{"formula": "W(C₂H₄)Br(ads) → W(C₂H₄)(ads) + Br(ads) on the W(110) surface", "xc": "RPBE//rev-vdW-DF2", "remark": "this method puts whole depositions too far uphill", "ΔE_rxn (species adsorbed separately) [eV]": 0.41}
{"formula": "the reaction CH2NH2* → CHNH2* + H* on Mo/N-terminated β-Mo2N(001)", "xc": "r²SCAN+rVV10//rev-vdW-DF2", "remark": "not checked against measurements; the program warned about an electronic state", "ΔE_rxn (species adsorbed separately) [eV]": 0.12}
{"formula": "dried amorphous SiO2, with strained, exposed Si and 1.4 free OH per nm²", "case": "reaction SnCl4 → SnCl3* + Cl*, 1.45 nm² cell", "xc": "optB88-vdW//r²SCAN+rVV10", "remark": "not checked against measurements; one patch of a glass that a learned potential made; the slab has a lower form", "ΔE, separated reactants → adsorbed products [eV]": -1.26}
{"formula": "bare Mo(110)", "case": "reaction AlMe3 → C3H8Al* + H* (by C-H scission; AlMe3 = trimethylaluminium), 1.12 nm² cell", "xc": "r²SCAN+rVV10", "remark": "not checked against measurements", "reaction energy with the products still adsorbed and the surface annealed, referenced to the separated reactants [eV]": -3.11}